Computed values

a CuInP2S6-type monolayer of CuInP2S6, at +1% biaxial strain, in a form with no polar shift, on the polar form's lattice; r2SCAN (remark: not checked against measurements); energy relative to the polar phase: 339.07 meV per 10-atom cell
amorphous InGaZnO_x (In/Ga/Zn molar ratio 1/1/4), O atom (bonded to 1 In, 2 Ga and 1 Zn; 2.76 Å from the defect) at an O vacancy (charge 0; the missing O was bonded to 1 Ga and 3 Zn; nearest metals Zn at 1.5 Å, Ga at 1.6 Å, Zn at 2.2 Å, Zn at 2.6 Å and Zn at 2.8 Å); LAK on r²SCAN geometries (remark: such values missed their lab check; a learned potential made the glass; includes a lasting rearrangement of the glass); ¹⁷O quadrupole coupling constant (C_Q): -0.95 MHz
amorphous SiO2 with 4.1 OH per 100 Å² of surface, bis(cyclopentadienyl)dihydridomolybdenum adsorbed on a full inhibitor layer of (dimethylamino)trimethylsilane (bound by SiMe3(NMe2) + H* → SiC3H9* + C2H7N; 2.8 per nm²), cell footprint 1.45 nm²; r²SCAN+rVV10 (remark: one patch of a glass that a learned potential made; the slab has a lower form); shortest H(molecule)–H(inhibitor) distance: 2.16 Å; Δz of the precursor's Mo from the undisturbed layer's top heavy atom, positive above it: 1.6 Å; total Bader charge of the adsorbed molecule: 0.00 e
the gas-phase dissociative electron attachment e⁻ + Al(SiH3) → Al + SiH3⁻; B2GP-PLYP-D3(BJ)//ωB97X-D3(BJ) (remark: not checked against measurements); 0 K thermochemical limit for the reaction: 1.14 eV
polar orthorhombic (Pca21) HfO2 with Al on 6.25% of the cation sites and compensating vacancies on 1.56% of the O sites, (001) film at +2% biaxial strain, one quasi-random Hf30Al2O63 cell, single domain, axis 1 the long one and 3 along the polarization as counted from fluorite; r²SCAN+rVV10 (remark: not checked against measurements); piezoelectric coefficient e33: -1.79 C/m2; piezoelectric coefficient e31: -2.83 C/m2; piezoelectric coefficient e32: -1.63 C/m2; piezoelectric coefficient e15: -0.60 C/m2; piezoelectric coefficient e24: 0.65 C/m2
LaPd2In (P63/mmc), r2SCAN structure; HSE06 + Boltzmann transport with a constant mean free path (remark: the same calculation in r2SCAN missed its lab check); initial slope dρ_H/dB of the ordinary Hall resistivity for B ∥ a at 295 K (negative if electron-like): -2.70 ×10⁻¹⁰ m³/C; low-field ordinary Hall coeff. (295 K, B ∥ c, n-type negative): -1.57 ×10⁻¹⁰ m³/C; direction-averaged ordinary low-field Hall coefficient RH at 295 K (negative for electrons): -2.33 ×10⁻¹⁰ m³/C
bare (110) face of RuAl, C atom (bonded to H and 2 C, and to 2 Ru and Al of the surface; one of 3 alike) of intact adsorbed NiCp2, at a coverage of 1.00/nm²; r²SCAN+rVV10 (remark: partly dissociated, with a bond stretched by over 18%); bonded C–H distance: 1.18 Å; shortest C–C bond: 1.47 Å; longest C–C bond: 1.48 Å; shortest C–Ru_surf bond distance: 2.26 Å; d_max(C–Ru) to the surface: 2.46 Å; C(adsorbate)-Al(surface) bond distance: 2.35 Å
aqueous reaction Si(CH3)3(OSi(OH)3) + H3PO4 → Si(CH3)3(OP(O)(OH)2) + Si(OH)4, pure water as a continuum only, non-dissociated solutes at 1 mol/L; DLPNO-CCSD(T)/CBS//B3LYP-D4 plus ωB97M-V/SMD solvation (remark: checked against only a few measurements); free-energy change ΔG from reactants to products at 25 °C: -4.0 kJ/mol
dissociative electron capture by Ru(OH) to form Ru + OH⁻ in the gas phase; B2GP-PLYP-D3(BJ)//ωB97X-D3(BJ) (remark: not checked against measurements; an atom's spin-orbit lowering may be too small); 0 K thermochemical limit for the reaction: 1.52 eV
gaseous CH3CH2CHNH2; ωB97M-V//ωB97X-D3(BJ) (remark: not checked against measurements); IE_ad: 5.50 eV
amorphous In2O3, O atom (neighbours In at 2.09 Å (which has 6 O), In at 2.15 Å (5 O), In at 2.17 Å (5 O), In at 2.22 Å (6 O)), defect-free, quenched sample 4; HSE06 ΔSCF on r²SCAN geometries (remark: not checked against measurements; a learned potential made the glass); O 1s binding energy relative to the average for oxygen in the defect-free film: 0.09 eV
gas-phase reaction SiCl3OH → SiCl3O + H; r²SCAN-D4//PBE0-D3(BJ) (remark: not checked against measurements); enthalpy of reaction at 298 K: 491.5 kJ/mol
a-InGaZnO4 obtained at a quenching rate of 270 K ps⁻¹, Ga atom (bonded to 4 O; 3.59 Å from the defect) at an O vacancy holding one H (charge +1; as H on metal; the missing O was bonded to 2 In and 1 Ga; nearest metals Ga at 1.5 Å, In at 2.2 Å, In at 2.7 Å, Ga at 3.5 Å and Ga at 3.6 Å); HSE06 on r²SCAN geometries (remark: such values missed their lab check; a learned potential made the glass); C_Q(⁷¹Ga): -11.5 MHz
Ge-Si bond oxidation in an aqueous medium with HO2⁻ as the oxidant (SiGe represented by a Ge(OH)3-SiH3 cluster), 3 extra explicit H2O, [etchant] = 1 M, multistep oxidation pathway; r²SCAN-D4/SMD//B3LYP-D4 (remark: this method missed its lab check; the change with temperature is unreliable; ωB97M-V's barriers for Ge and SiGe are far above those from measured etch rates); log10 of the Eyring rate constant per bond (s⁻¹) at 80 °C and 1 M etchant: 7.0
unsupported (100) nanosheet comprising 6 cationic layers of antipolar Pbca-Hf0.5Zr0.5O2, indexed with a = 10.0 Å, b = 5.2 Å, c = 5.1 Å, alternating Hf/Zr layers, coverage of 3 H2O per 27 Å² surface cell on each side; r²SCAN on r²SCAN+rVV10 geometries (remark: the same calculation in r2SCAN+rVV10 missed its lab check); surface energy per unit area (mean of both faces, relative to the crystal and free H2O at 0 K): -0.48 J/m2; adsorption energy per H2O relative to the bare film (negative if favorable): -1.360 eV
Ti(0001) with 0.8 F per nm² on its terrace, etch step *TiF + *F → TiF2(g) (the Ti is an adatom, and takes F from the terrace), 1.19 nm² cell; RPBE//r²SCAN+rVV10 (remark: not checked against measurements; its electronic state is in doubt; r2SCAN+rVV10's magnetism here may be an artefact; the open-shell product is less sure); net reaction energy after product desorption: 3.27 eV; energy change on desorption of the gaseous product: 2.73 eV; product desorption energy from the most stable adsorption geometry found: 3.26 eV
amorphous GaZnO_x (Ga/Zn = 1/5), O atom (bonded to 4 Zn at 1.95 to 2.02 Å) (the higher in coupling of 2 such), non-defective cell, melt-quench realization 1; HSE06 on r²SCAN geometries (remark: such values missed their lab check; a learned potential made the glass); ¹⁷O quadrupole coupling constant (C_Q): 1.84 MHz
Ni in place of one Cu atom 3.6 Å below the Cu(100) surface; rev-vdW-DF2 (remark: this method missed its lab check on pure metals); substitution energy E_sub (Ni from FM bulk Ni, Cu to bulk Cu): -0.02 eV; E_seg (vs. equivalent site 5.4 Å deep, negative when this site is preferred): 0.01 eV
initially bare monoclinic ZrO2(-111), after replacing 10.5 O per nm² by 2 F each, reaction O(surface) + F2(g) → 2 F(surface) + 1/2 O2(g), 1.33 nm² cell; r²SCAN+rVV10 (remark: not checked against measurements; a rebuilt layer, which a real surface needn't reach); coverage-averaged reaction energy, 0 → this coverage: -4.85 eV
a-Al2O3 on a-SiO2, Al atom (bonded to 5 O at 1.70 to 2.14 Å; 0.1 Å into the amorphous Al2O3 from the interface) in a stack; HSE06 ΔSCF (remark: atoms' shifts narrowly missed their lab check; one small model of the interface; the frozen core made Al's shifts 12% off in test molecules); Al 2p core-electron binding energy shift (ΔCEBE), with the a-Al2O3 interior average set to zero: 0.36 eV
bare (110) face of NiAl, O atom (bonded to H and O, and to Al of the surface) of intact adsorbed H2O2, at a coverage of 1.08/nm²; r²SCAN ΔSCF on r²SCAN+rVV10 geometries (remark: not checked against measurements; at best metastable, as a reacted form is lower); O 1s core-level shift (CLS) referenced to gas-phase H2O2 (O bonded to H and O) after addition of the adsorbate-free substrate's work function: -2.70 eV; initial-state part of the O 1s shift (relative to O bonded to H and O in gaseous H2O2, after adding the adsorbate-free surface's work function): 2.00 eV; final-state (screening) part of the O 1s shift (relative to O bonded to H and O in gaseous H2O2, after adding the adsorbate-free surface's work function): -4.70 eV
gas-phase reaction SiPh4 → SiPh3 + Ph; ωB97M(2)//PBE0-D3(BJ) (remark: not checked against measurements); bond-breaking enthalpy at 298 K: 432.3 kJ/mol
a Ga dangling bond (backed by three As) near the interface of HfO2 on GaAs(110), 0.9 Å into the GaAs from interface 1, the upper (110) face of GaAs against HfO2; HISS (remark: one site in one model; the same calculation in HSE06 failed its lab check on Si and SiC); ε(+1/0) − E_VBM, GaAs: 1.22 eV; ε(0/-1) − E_VBM, GaAs: 1.36 eV
hydroxylated m-HfO2(001) (7.6 bridging OH nm⁻²), reaction O-H* + TaCl5 → O-TaCl4* + HCl (first ligand exchange), cell cross-section 1.06 nm² parallel to the surface; rev-vdW-DF2//r²SCAN+rVV10 (remark: r2SCAN+rVV10 missed its lab check on barriers; a lower path may exist); transition-state energy relative to the adsorbed state: 0.67 eV; relative energy of the transition state (zero = separated reactants): -1.18 eV; overall activation energy, largest rise from any state to a later one, with desorption included: 0.67 eV
atomic Br adsorbed on Mo(321); optB88-vdW//rev-vdW-DF2 (remark: the same calculation in rev-vdW-DF2 missed its lab check on binding energies); adsorption free energy in the harmonic approximation at 200 °C and 10 Pa: -3.24 eV; adsorption free energy in the harmonic approximation at 300 °C and 10 Pa: -3.04 eV; adsorption free energy in the harmonic approximation at 400 °C and 10 Pa: -2.83 eV
an isolated pair of neutral Ne and As atoms, lowest electronic state found, head-on collision, by centre-of-mass energy; scalar-relativistic r²SCAN (remark: not checked against measurements); classical turning point at 1 eV: 2.186 Å; classical turning point at 3 eV: 1.811 Å; classical turning point at 10 eV: 1.378 Å; classical turning point at 30 eV: 1.113 Å; classical turning point at 100 eV: 0.868 Å; classical turning point at 300 eV: 0.653 Å
gaseous TiFCl, name: chlorofluorotitanium; binary-encounter-Bethe (BEB) theory on Hartree-Fock orbitals with an ωB97M-V threshold (remark: not checked against measurements; Hartree-Fock's electronic state may differ from DFT's); total ionization cross section at an incident electron energy of 70 eV: 7.39 Å²; total ionization cross section at an incident electron energy of 100 eV: 7.37 Å²; total ionization cross section at an incident electron energy of 200 eV: 6.13 Å²; total ionization cross section at an incident electron energy of 500 eV: 3.77 Å²; total ionization cross section at an incident electron energy of 1000 eV: 2.33 Å²
Pca2₁ ZrO2 with 3.12% Zn on cation sites, compensated by vacancies on 1.56% of O sites, film orientation (111), biaxial strain +2%, alloy model: one Zr31ZnO63 SQS, domain state: single, tensor axes: 1 = long axis, 3 = P direction from the fluorite reference; r²SCAN+rVV10 (remark: not checked against measurements); out-of-plane d33,f of a substrate-clamped film: 1.01 pm/V
the gas-phase dissociation ZnEt(CF3)⁺ → Zn(CF3) + C2H5⁺; ωB97M-V//ωB97X-D3(BJ) (remark: not checked against measurements); D(0 K): 1.69 eV
Rh (Fm-3m), free-standing 0.76 nm thick (100) film, 4 atomic layers, with 6.9 H atoms/nm² adsorbed in an ordered layer on the top face, 300 K, current along [001]; RPBE on rescaled r²SCAN geometries (remark: not checked against measurements; functionals differ widely on its moments); conductance per unit width in the ballistic limit (Fermi energy shifted by -0.2 eV): 17.6 G₀/nm; conductance per unit width in the ballistic limit (Fermi energy shifted by -0.1 eV): 19.8 G₀/nm; conductance per unit width in the ballistic limit (Fermi energy shifted by +0.1 eV): 14.9 G₀/nm; conductance per unit width in the ballistic limit (Fermi energy shifted by +0.2 eV): 12.6 G₀/nm
5-layer stack of MoS2 in AbA CaC AcA BaB AbA stacking, stacking notation starts at the bottom, capitals mark anions; HSE06 on r²SCAN+rVV10 geometries (remark: not checked against measurements); theoretical Eg: 1.50 eV
MgO, O interstitial, +1 charge state, S = 1/2, approximate C2h symmetry; DD-PBE0 on HSE06 geometries; integrated spin density summed over all Mg sites: -0.01 electrons; integrated spin density summed over all O sites: 1.01 electrons